At the r2SCAN level, Cd$_{4}$CF$_{4}$ [I4/mmm] shows a ρ of 7.282 g/cm³, an avg. NN distance r$_{NN}$ of 2.277 angstrom, a cell parameter a of 4.584 angstrom, a lattice parameter c of 11.67 angstrom and a mean F-site bond distance (CN = 4) of 2.464 angstrom.
As measured, unstrained TiN (face-centred cubic, Fm-3m) has a density of 5.4 g/cm³ (298 K). According to PBEsol, δ-TiN ([110] axis strained uniaxially by -0.75%) has a ρ of 5.544 g/cm³, an avg. NN distance r$_{NN}$ of 2.098 angstrom, a shortest N–neighbor distance in the first coordination shell of 2.098 angstrom, a longest N–neighbour distance in the first coordination sphere of 2.105 angstrom and an average Poisson strain of 0.181 %.
According to rev-vdW-DF2, WV$_{3}$Se$_{6}$Te$_{2}$ [P3m1] has a ρ of 6.878 g/cm³, an avg. NN distance r$_{NN}$ of 2.539 angstrom, a cell parameter a of 3.374 angstrom, a lattice parameter c of 26.09 angstrom and a mean V-site bond distance (CN = 6) of 2.557 angstrom.
According to PBE, Ca$_{2}$CdCuS$_{4}$ [P4/mmm] has a ρ of 3.804 g/cm³, an avg. NN distance r$_{NN}$ of 2.755 angstrom, a cell parameter a of 5.517 angstrom, a lattice parameter c of 5.511 angstrom and a mean Cu-site bond distance (CN = 6) of 2.758 angstrom.
At the PBEsol level, B2 PtMn [Pm-3m] (remark: not the ground state) shows a ρ of 14.27 g/cm³, an avg. NN distance r$_{NN}$ of 2.663 angstrom, a cell parameter a of 3.075 angstrom and a mean Pt-site bond distance (CN = 8) of 2.663 angstrom.
According to PBEsol, InAlP2 [F-43m] has a ρ of 3.708 g/cm³, an avg. NN distance r$_{NN}$ of 2.419 angstrom and a cell parameter a of 11.34 angstrom.
According to rev-vdW-DF2, GeBiSb3Se7 [P3m1] has a ρ of 6.212 g/cm³, an avg. NN distance r$_{NN}$ of 2.847 angstrom, a cell parameter a of 4.071 angstrom, a lattice parameter c of 22.35 angstrom and a mean distance between the Se site and its first-shell neighbors of 2.911 angstrom.
According to PBE, Zr$_{4}$S$_{7}$Se [R3m] has a ρ of 3.797 g/cm³, an avg. NN distance r$_{NN}$ of 2.585 angstrom, a cell parameter a of 7.475 angstrom, a lattice parameter c of 18.12 angstrom and a mean Zr-site bond distance (CN = 6) of 2.593 angstrom.
At the PBEsol level, FeZnTe$_{2}$ [R3m] (remark: not the ground state) shows a ρ of 5.838 g/cm³, an avg. NN distance r$_{NN}$ of 2.573 angstrom, a cell parameter a of 4.219 angstrom, a lattice parameter c of 20.84 angstrom and a mean Fe-site bond distance (CN = 4) of 2.561 angstrom.
At the PBE+D3(BJ) level, Al$_{2}$SeS [P$\bar{6}$m2] shows a ρ of 2.977 g/cm³, an avg. NN distance r$_{NN}$ of 2.385 angstrom, a cell parameter a of 3.640 angstrom and a mean Al-site bond distance (CN = 4) of 2.430 angstrom.
According to r2SCAN, HfVNb$_{2}$N$_{4}$ [Pmm2] has a ρ of 9.442 g/cm³, an avg. NN distance r$_{NN}$ of 2.160 angstrom, a cell parameter a of 2.970 angstrom, a lattice parameter b of 5.452 angstrom, a lattice parameter c of 5.118 angstrom and a mean V-site bond distance (CN = 6) of 2.135 angstrom.
According to PBE, Sc$_{2}$AlN$_{3}$ [Immm] has a ρ of 4.162 g/cm³, an avg. NN distance r$_{NN}$ of 2.140 angstrom, a cell parameter a of 3.082 angstrom, a lattice parameter b of 4.459 angstrom, a lattice parameter c of 9.227 angstrom and a mean Al-site bond distance (CN = 6) of 2.147 angstrom.
At the PBE level, CaCuSe$_{2}$ [P4/mmm] shows a ρ of 4.643 g/cm³, an avg. NN distance r$_{NN}$ of 2.608 angstrom, a cell parameter a of 4.866 angstrom, a lattice parameter c of 3.950 angstrom and a mean Se-site bond distance (CN = 2) of 2.433 angstrom.
At the PBE level, Y$_{2}$GaPb$_{2}$As [Amm2] shows a ρ of 7.900 g/cm³, an avg. NN distance r$_{NN}$ of 2.996 angstrom, a cell parameter a of 6.302 angstrom, a lattice parameter b of 4.521 angstrom, a lattice parameter c of 10.87 angstrom and a mean Pb-site bond distance (CN = 10) of 3.254 angstrom.
According to PBE, NdFeAgSi3 [P-6m2] has a ρ of 6.594 g/cm³, an avg. NN distance r$_{NN}$ of 2.583 angstrom, a cell parameter a of 5.345 angstrom, a lattice parameter c of 3.992 angstrom and a mean Ag-site bond distance (CN = 6) of 2.595 angstrom.
Experimentally, Hf5Si3 (P63/mcm) has a density of 10.837 g/cm³ (X-ray) and a = 7.888, c = 5.557 Å (D8_8, possibly stabilised by C, N, O or B impurities). At the LDA level, Hf$_{5}$Si$_{3}$ [P6$_{3}$/mcm] shows a ρ of 11.51 g/cm³, an avg. NN distance r$_{NN}$ of 2.675 angstrom, a cell parameter a of 7.770 angstrom, a lattice parameter c of 5.393 angstrom and a mean distance between the Hf site and its first-shell neighbors of 2.760 angstrom.